crystal	case	functional	remark	result
the reaction Ir(EtCp)(cod)* + H* → Ir(cod)* + EtCpH* on Ir(211)	EtCpH: 1-ethylcyclopentadiene, cod: 1,5-cyclooctadiene	harmonic transition-state theory on rev-vdW-DF2	this method missed its lab check on barriers; an adsorbate's ring lies on the surface, and has nearly left its metal; the saddle is only one stage's, and another may be higher; the barrier may be far too high, as the path may not begin at the reactant's lowest pose; DFT didn't follow the whole path	log10 of the forward rate constant in s⁻¹ (200 °C, per site at unit coverages) -2.1; log10 of the forward rate constant in s⁻¹ (300 °C, per site at unit coverages) 0.6; log10 of the forward rate constant in s⁻¹ (400 °C, per site at unit coverages) 2.6
LaF3(0001)	ligand transfer F* + SnCl4 → Cl* + SnFCl3, which hands Cl to a top La atom (originally bonded to 9 F), 1.33 nm² cell	HSE06-D3(BJ)//r²SCAN+rVV10	r2SCAN+rVV10 missed its lab check on barriers; a lower path may exist	activation barrier (from the adsorbed state) 1.02 eV; transition-state energy (relative to the separated reactants) -0.30 eV; reverse barrier (from the adsorbed products) 0.88 eV; overall barrier (largest rise from any state to a later one, desorption included) 1.45 eV
surface-fluorinated bixbyite Y$_2$O$_3$(111) (F coverage: 3.1 atoms/nm²)	reaction Y* + 3 F* + Si(CH3)3(OCH3)(g) → Y vacancy + YF2(OCH3)(g) + SiF(CH3)3(g) at a top Y atom (originally bonded to 3 O and 3 F), 1.94 nm² cell	ωB97M-V//r²SCAN+rVV10	r2SCAN+rVV10 missed its lab check on which materials etch	overall reaction energy per atom removed 9.04 eV
N on O's site in amorphous In-Ga-Zn oxide (In:Ga:Zn = 3:1:1)	charge +1, as N bonded to an O, with O bonded to Zn at 2.00 Å, In at 2.21 Å, In at 2.64 Å, and N bonded to Zn at 1.93 Å, In at 2.12 Å, In at 2.16 Å	r2SCAN meta-GGA	a learned potential made the glass	O-N bond length 1.517 Å; highest harmonic wavenumber of the defect's atoms, with the host held 781 cm-1; Bader charge of that O -0.88 e; Bader charge of that N -0.88 e
amorphous oxide of Ga and Zn in the atomic ratio 2:1	O atom (neighbours Ga at 1.85 Å (which has 4 O), Ga at 1.86 Å (4 O), Ga at 1.93 Å (3 O); 3.13 Å from the defect) at an O vacancy (charge 0; the missing O was bonded to 3 Ga; nearest metals Ga at 1.4 Å, Ga at 1.6 Å, Ga at 2.3 Å, Ga at 3.4 Å and Zn at 3.4 Å), 1 eV broadening, energy scale calibrated to ZnO's measured peak	r²SCAN with half a core hole	such values missed their lab check; a learned potential made the glass	onset of the O K-edge absorption (where the cross-section reaches 0.25 Mb) 533.08 eV; centroid of the O K-edge absorption (over 528 to 548 eV) 539.34 eV; peak energy of the O K-edge absorption (1st of 3 peaks) 536.0 eV; peak energy of the O K-edge absorption (2nd of 3 peaks) 538.8 eV; peak energy of the O K-edge absorption (3rd of 3 peaks) 546.0 eV
Ru diffusion along the coincidence interface of Rh(111) with O-terminated α-quartz SiO$_2$(0001)	matched at 13:4 surface cells, rotated by 13.9°, SiO2 strained by -1.5% and -1.5%	RPBE	the same calculation in r2SCAN missed its lab check; an idealized interface; not relaxed in its magnetic state	segregation energy from its most stable site in bulk Rh (negative if bound) -0.65 eV
freestanding 2H-phase WS$_2$ monolayer with one S atom replaced by C under 2% in-plane biaxial compression	-	rev-vdW-DF2	such values missed their lab check	transition level above valence band (0/-1) 1.14 eV; transition level below conduction band (0/-1) 0.74 eV; transition level relative to the vacuum level (0/-1) -4.71 eV; transition level above valence band (-1/-2) 2.43 eV; transition level below conduction band (-1/-2) -0.56 eV; transition level relative to the vacuum level (-1/-2) -3.41 eV
first transition state of OH⁻-driven Si-O bond cleavage in water for Si(CH$_3$)(OH)$_2$-OSiH$_3$, a cluster representing low-k organosilicate glass (OSG)	1 further explicit water, etchant at 1 mol/L, associative path; at this point: Si-O forms and H transfer	B3LYP-D4/C-PCM	-	Si-O distance (bond to the leaving group) 1.700 Å; magnitude of the imaginary frequency 185 cm-1; Si-O distance (forming bond) 2.342 Å; angle between the forming bond and the bond to the leaving group 173 degrees